clean Mo(110) surface, inhibitor layer of ethanethiol (bound by EtSH → C2H5S* + ½ H2), 1.54 nm² supercell, coverage of 0.7 molecules/nm² by r²SCAN+rVV10 → fraction of the surface covered by the molecules' van der Waals spheres 0.12, diameter of the widest opening 10.2 Å, mean height of the molecules' top atoms above the surface 5.0 Å
dried a-SiO2 substrate with strained Si exposed at the surface and free OH at 1.4 groups/nm², full inhibitor layer of (dimethylamino)trimethylsilane (bound by SiMe3(NMe2) → SiC3H9* + C2H6N*, opening a bond of the surface), 1.45 nm² supercell, coverage of 0.7 molecules/nm² by r²SCAN+rVV10 (remark: one more molecule would fit; one patch of a glass that a learned potential made; the slab has a lower form) → fraction of the surface covered by the molecules' van der Waals spheres 0.36, diameter of the widest opening 7.0 Å, mean height of the molecules' top atoms above the surface 3.1 Å
clean W(110) surface, inhibitor layer of methanethiol (bound by MeSH → CH3S* + ½ H2), 1.48 nm² supercell, coverage of 0.7 molecules/nm² by r²SCAN+rVV10 (remark: its electronic state is in doubt) → fraction of the surface covered by the molecules' van der Waals spheres 0.09, diameter of the widest opening 10.8 Å, mean height of the molecules' top atoms above the surface 4.1 Å
clean Cu(111) surface, inhibitor layer of 1,3-dimethylimidazol-2-ylidene (bound by IMe → C5H7N2* + ½ H2), 1.48 nm² supercell, coverage of 0.7 molecules/nm² by r²SCAN+rVV10 → fraction of the surface covered by the molecules' van der Waals spheres 0.20, diameter of the widest opening 9.6 Å, mean height of the molecules' top atoms above the surface 5.3 Å
amorphous Si3N4 with 4.3 NH2 and 4.3 NH per 100 Å² of surface, inhibitor layer of HCOOH (bound by HCOOH + NH2* → CHO2* + NH3), 1.16 nm² supercell, coverage of 0.9 molecules/nm² by r²SCAN+rVV10 (remark: one patch of a glass that a learned potential made; the slab has a lower form) → fraction of the surface covered by the molecules' van der Waals spheres 0.12, diameter of the widest opening 10.5 Å, mean height of the molecules' top atoms above the surface 1.4 Å
F-terminated amorphous HfO2 (6.7 F nm⁻²), inhibitor layer of aniline (bound by aniline → aniline*), 1.19 nm² supercell, coverage of 0.8 molecules/nm² by r²SCAN+rVV10 (remark: one patch of a glass that a learned potential made; the slab has a lower form) → fraction of the surface covered by the molecules' van der Waals spheres 0.30, diameter of the widest opening 8.0 Å, mean height of the molecules' top atoms above the surface 3.8 Å
amorphous Al2O3 with 7.2 OH per nm², inhibitor layer of (diethylamino)trimethylsilane (bound by SiMe3(NEt2) + H* → SiC3H9* + C4H11N), 1.11 nm² cell, 0.9 molecules per nm² by r²SCAN+rVV10 (remark: one patch of a glass that a learned potential made; the slab has a lower form; this layer may not form) → fraction of the surface covered by the molecules' van der Waals spheres 0.26, diameter of the widest opening 8.1 Å, mean height of the molecules' top atoms above the surface 3.9 Å